| crystal | functional | remark | result |
|---|---|---|---|
| Al(CH₃)* → Al* + CH₃* on the Al/Ni-terminated NiAl(110) surface | harmonic transition-state theory on rev-vdW-DF2 | this method missed its lab check on barriers | lg(k_fwd/s⁻¹) at 200 °C -3.4; lg(k_fwd/s⁻¹) at 300 °C -0.7; lg(k_fwd/s⁻¹) at 400 °C 1.2; 300 °C reverse rate constant per site at unit coverages, log10(k/s⁻¹) 11.3 |
| surface reaction CH₂CH₂CHC_ads → CHCH₂CHC_ads + H_ads on single-crystal Ir(211) | harmonic transition-state theory on rev-vdW-DF2 | this method missed its lab check on barriers | lg(k_fwd/s⁻¹) at 200 °C 10.0; lg(k_fwd/s⁻¹) at 300 °C 10.5; lg(k_fwd/s⁻¹) at 400 °C 10.9; 300 °C reverse rate constant per site at unit coverages, log10(k/s⁻¹) 6.8 |
| surface decomposition of CH₃C* to CH₂C* + H* on the Si termination of TiSi₂(111) in the C54 phase | harmonic transition-state theory on rev-vdW-DF2 | this method missed its lab check on barriers | lg(k_fwd/s⁻¹) at 200 °C 6.4; lg(k_fwd/s⁻¹) at 300 °C 7.4; lg(k_fwd/s⁻¹) at 400 °C 8.1; 300 °C reverse rate constant per site at unit coverages, log10(k/s⁻¹) 9.1 |
| surface reaction CH₃C(O)O_ads → CH₂C(O)O_ads + H_ads on single-crystal Rh(211) | harmonic transition-state theory on rev-vdW-DF2 | this method missed its lab check on barriers | lg(k_fwd/s⁻¹) at 200 °C 1.7; lg(k_fwd/s⁻¹) at 300 °C 3.5; lg(k_fwd/s⁻¹) at 400 °C 4.7; 300 °C reverse rate constant per site at unit coverages, log10(k/s⁻¹) 6.3 |
| the reaction CH3CH2C* → CH3CHC* + H* on Mo/Si-terminated tetragonal MoSi2(110) | harmonic transition-state theory on rev-vdW-DF2 | this method missed its lab check on barriers | lg(k_fwd/s⁻¹) at 200 °C 7.8; lg(k_fwd/s⁻¹) at 300 °C 8.7; lg(k_fwd/s⁻¹) at 400 °C 9.2; 300 °C reverse rate constant per site at unit coverages, log10(k/s⁻¹) 10.4 |
| surface reaction CH₃C(CH₂)NCCHN_ads → CH₃C(CH)NCCHN_ads + H_ads on CoAl(110), Al/Co termination | harmonic transition-state theory on r²SCAN+rVV10//rev-vdW-DF2 | the same calculation in rev-vdW-DF2 missed its lab check on barriers; the slab's lower magnetic state isn't used | lg(k_fwd/s⁻¹) at 200 °C 11.7; lg(k_fwd/s⁻¹) at 300 °C 12.0; lg(k_fwd/s⁻¹) at 400 °C 12.2 |
| Ta(NH₂)Br₂* dissociation into TaBr₂* + NH₂* on the nitrogen-terminated (101̄1) surface of ε-TaN | harmonic transition-state theory on RPBE//rev-vdW-DF2 | - | lg(k_fwd/s⁻¹) at 200 °C 6.0; lg(k_fwd/s⁻¹) at 300 °C 7.2; lg(k_fwd/s⁻¹) at 400 °C 8.0; 300 °C reverse rate constant per site at unit coverages, log10(k/s⁻¹) 4.4 |
| surface reaction CH₃C(C)CHC(C)CH_ads → CH₃C(C)CHC(C)C_ads + H_ads on single-crystal Ru(0001) | harmonic transition-state theory on RPBE//rev-vdW-DF2 | - | lg(k_fwd/s⁻¹) at 200 °C 7.8; lg(k_fwd/s⁻¹) at 300 °C 8.7; lg(k_fwd/s⁻¹) at 400 °C 9.4; 300 °C reverse rate constant per site at unit coverages, log10(k/s⁻¹) 8.1 |
| reaction AlH(N(CH3)2)2* → AlH(N(CH3)2)* + N(CH3)2* on Al/Sc-terminated Al3Sc(111) | harmonic transition-state theory on r²SCAN+rVV10//rev-vdW-DF2 | the same calculation in rev-vdW-DF2 missed its lab check on barriers | lg(k_fwd/s⁻¹) at 200 °C 6.0; lg(k_fwd/s⁻¹) at 300 °C 7.3; lg(k_fwd/s⁻¹) at 400 °C 8.2; 300 °C reverse rate constant per site at unit coverages, log10(k/s⁻¹) 8.6; log10 of the reaction probability per gas-surface collision at 300 °C 0.0 |
| splitting of CCHCO* into co-products CHC* and CO* on the (110) face of molybdenum | harmonic transition-state theory on RPBE//rev-vdW-DF2 | - | lg(k_fwd/s⁻¹) at 200 °C 6.9; lg(k_fwd/s⁻¹) at 300 °C 8.1; lg(k_fwd/s⁻¹) at 400 °C 8.9; 300 °C reverse rate constant per site at unit coverages, log10(k/s⁻¹) 0.1 |
| H atom transfer from adsorbed CH₃CH(CH₃)NCHC to the Si-terminated NiSi₂(111) surface, leaving CH₃C(CH₃)NCHC* | harmonic transition-state theory on r²SCAN+rVV10//rev-vdW-DF2 | the same calculation in rev-vdW-DF2 missed its lab check on barriers | lg(k_fwd/s⁻¹) at 200 °C 0.1; lg(k_fwd/s⁻¹) at 300 °C 2.3; lg(k_fwd/s⁻¹) at 400 °C 3.8; 300 °C reverse rate constant per site at unit coverages, log10(k/s⁻¹) 7.5 |
| reaction Ru(CH3C(CH)C(CH2)CH3)(CO)3* → Ru(CO)3* + CH3C(CH)C(CH2)CH3* on Ru/Si-terminated CsCl-type RuSi(110) | harmonic transition-state theory on rev-vdW-DF2 | this method missed its lab check on barriers; the barrier may be too low, as DFT didn't follow the whole path | lg(k_fwd/s⁻¹) at 200 °C 8.4; lg(k_fwd/s⁻¹) at 300 °C 9.2; lg(k_fwd/s⁻¹) at 400 °C 9.8; 300 °C reverse rate constant per site at unit coverages, log10(k/s⁻¹) 5.8 |
| the reaction CH2NH* → CHNH* + H* on Sc/Si-terminated ScSi(010) (axes c < a < b) | harmonic transition-state theory on RPBE//rev-vdW-DF2 | - | lg(k_fwd/s⁻¹) at 200 °C 5.9; lg(k_fwd/s⁻¹) at 300 °C 7.2; lg(k_fwd/s⁻¹) at 400 °C 8.1; 300 °C reverse rate constant per site at unit coverages, log10(k/s⁻¹) 8.1; log10 of the reaction probability per gas-surface collision at 300 °C -0.1 |
| H atom transfer from adsorbed CH₂CHC to the Al-terminated Al₃Ti(110) surface, leaving CHCHC* | harmonic transition-state theory on rev-vdW-DF2 | this method missed its lab check on barriers | lg(k_fwd/s⁻¹) at 200 °C 1.4; lg(k_fwd/s⁻¹) at 300 °C 3.6; lg(k_fwd/s⁻¹) at 400 °C 5.1; 300 °C reverse rate constant per site at unit coverages, log10(k/s⁻¹) 4.7 |
| the reaction cyclo[CCCCHCH]* → CCHCHCC* on Al/Ir-terminated IrAl(110) | harmonic transition-state theory on r²SCAN+rVV10//rev-vdW-DF2 | the same calculation in rev-vdW-DF2 missed its lab check on barriers | lg(k_fwd/s⁻¹) at 200 °C 4.9; lg(k_fwd/s⁻¹) at 300 °C 6.4; lg(k_fwd/s⁻¹) at 400 °C 7.5; base-10 logarithm of the reverse reaction rate constant in s⁻¹ at 300 °C -2.0 |
| the reaction NH* + O* → OH* + N* on Si-terminated IrSi(011) (axes b < a < c) | harmonic transition-state theory on optB88-vdW//rev-vdW-DF2 | the same calculation in rev-vdW-DF2 missed its lab check on barriers | log10(kf/s⁻¹) at 200 °C, per site at unit coverages 12.2; log10(kf/s⁻¹) at 300 °C, per site at unit coverages 12.3; log10(kf/s⁻¹) at 400 °C, per site at unit coverages 12.4; 300 °C reverse rate constant per site at unit coverages, log10(k/s⁻¹) 8.1 |